DFT results

Within r2SCAN, MnPd3Zn in Cmcm is found to have a Mn–Pd nearest-neighbor distance of 2.61 angstrom and a Pd–Zn nearest-neighbor distance of 2.62 angstrom.
Rb2CoBr4 in Pnma, orthorhombic was studied in r²SCAN+U+rVV10, where its Co–Br nearest-neighbor distance equals 2.39 angstrom and its Rb–Br nearest-neighbor distance equals 3.40 angstrom.
Within r2SCAN, CuIrS4 in P2_1/c, monoclinic is found to have a smallest sulfur–sulfur separation d_min of 2.10 angstrom, an Ir–S nearest-neighbor distance of 2.37 angstrom and a Cu–S nearest-neighbor distance of 2.40 angstrom.
Within r2SCAN, Pb2MnNpS5 in Cmc2_1, orthorhombic is found to have a Mn–S nearest-neighbor distance of 2.35 angstrom, a Np–S nearest-neighbor distance of 2.68 angstrom and a Pb–S nearest-neighbor distance of 2.84 angstrom.
Ag15Nb2V3S20 in P-42m, tetragonal was studied in r²SCAN+rVV10, where its V–S nearest-neighbor distance equals 2.24 angstrom, its Nb–S nearest-neighbor distance equals 2.34 angstrom and its Ag–S nearest-neighbor distance equals 2.48 angstrom.
Within r2SCAN, Sc5Hf3As8 in R-3m, rhombohedral is found to have a Hf–As nearest-neighbor distance of 2.71 angstrom and a Sc–As nearest-neighbor distance of 2.72 angstrom.
Cu2AgZn in Cmcm, orthorhombic was studied in r2SCAN, where its Cu–Zn nearest-neighbor distance equals 2.57 angstrom and its Ag–Zn nearest-neighbor distance equals 2.67 angstrom.
Within r2SCAN, TaRuPdPt in Pmmm, orthorhombic is found to have a Pd–Pt nearest-neighbor distance of 2.72 angstrom and a Ta–Ru nearest-neighbor distance of 2.72 angstrom.